Q: What does r²SCAN give for γ-MoC?
A: The electronic DOS in a window of about ±0.2 eV centered on the Fermi energy is 0.197 states/eV per atom, the Fermi-surface average of vF is 5.787 10⁵ m/s, the orientationally averaged unscreened plasma frequency is 4.180 eV, the ωp (basal plane) is 4.365 eV, the intraband plasma energy for polarisation parallel to the c axis is 3.782 eV and the direction-averaged resistivity scaling figure of merit (ρ0λ) is 17.22 10⁻¹⁶ Ω m².

When unstrained In (body-centred tetragonal, I4/mmm) is measured, the resistivity is 8.3 μΩ cm (in the basal plane, 273 K). When unstrained In (fct, I4/mmm) is measured, the electron–phonon coupling constant is 0.834 (tunnelling spectroscopy). When unstrained In (tetragonal, I4/mmm) is measured, the resistivity is 8 μΩ cm (single crystal, along c, 298 K).
Q: What does GGA-PBEsol give for body-centered tetragonal In (+0.5% equibiaxial strain in (001))?
A: The basal-plane ρe-ph at 300 K is 7.845 micro-ohm cm, the e-ph resistivity at 300 K (I ∥ c) is 8.325 micro-ohm cm, the EPC constant λ is 0.954 and the electron MFP at 300 K is 9.130 nm.

Task: estimate the GGA-PBEsol result for alpha-Mg ((10-10) in-plane biaxial strain of +4.5%, no out-of-plane cell relaxation).
Answer: electronic DOS in a window of about ±0.2 eV centered on the Fermi energy 0.446 states/eV per atom, orientationally averaged unscreened plasma frequency 7.842 eV, direction-averaged resistivity scaling figure of merit (ρ0λ) 9.530 10⁻¹⁶ Ω m² and average in-plane stress (tensile positive) 2.897 GPa

Q: What does GGA-PBE give for CsLuS2 (space group R-3m)?
A: The cell volume per atom is 28.3 Å³ per atom.